DFT-r2SCAN run on trigonal Sn2HfSSe5 (#156) (remark: doubtful: it includes the strain energy of another functional's geometry) finished: heat of formation = -0.84 eV/atom
DFT-HSE06 run on LaRhGa (Amm2) (remark: doubtful: it includes the strain energy of another functional's geometry) finished: heat of formation = -0.90 eV/atom
DFT-r2SCAN run on LuHOSe (P21/m) finished: heat of formation = -2.12 eV/atom
DFT-HSE06 run on Li4ZnN2 (R-3m) (remark: doubtful: it includes the strain energy of another functional's geometry) finished: heat of formation = -0.39 eV/atom